DFT results

compound; system; functional; remark; initial-state Zn 1s core-level binding energy shift relative to the Zn average in the defect-free film [eV]; initial-state contribution to the Zn 1s binding energy shift, referenced to the same atom with no defect present [eV]
amorphous InGaZnO4 (cooled at 3 K/ps); "Zn atom (bonded to 4 O; 3.90 Å from the defect) at an O vacancy (charge 0; the missing O was bonded to 1 In, 1 Ga and 2 Zn; nearest metals In at 1.5 Å, Ga at 1.8 Å, Zn at 2.2 Å, Zn at 2.7 Å and Ga at 3.5 Å)"; r2SCAN meta-GGA; "not checked against measurements; a learned potential made the glass; includes a lasting rearrangement of the glass; with the core hole its sign may differ"; 0.17; 0.01